Simulation summary

Within r2SCAN on r2SCAN+rVV10 geometries, a Si atom (in Cl4HOSi2; bonded to 3 Cl and Si) of the adsorbed product of the step O-Si(SiCl3)Cl2* + H2O → O-Si(SiCl3)Cl(OH)* + HCl (earlier: Si2Cl6 binds at O-H and loses Cl as HCl; SiCl3 = trichlorosilyl) on amorphous InGaZnO4 with 6.9 OH per nm² (coverage 0.86 per nm²) (remark: one small patch, and a learned potential made the glass; the surface is metastable, as it has a lower form; the product may have lower forms) is found to have a Bader atomic charge q(Si) in the electronic ground state of 1.97 e, a final-state partial charge on Si from Bader analysis, including the charge of the core hole of 1.34 e and a core-hole-induced increase in the adsorbate's Bader electron count (overestimates CT) of 0.11.